DFT results

amorphous InGaZnO4 of low density (4.75 g/cm³), O atom (bonded to 2 Ga and 1 Zn at 1.83 to 2.07 Å), defect-free, quenched sample 5 by r2SCAN (remark: such values missed their lab check; a learned potential made the glass; the sign means little, as η is near 1) => ¹⁷O quadrupolar coupling constant C_Q -5.21 MHz, EFG asymmetry parameter η 0.94